Within DFT (PBEsol), orthorhombic PbSnS3 (space group Cmcm) is found to have a formation energy of -0.5 eV/atom.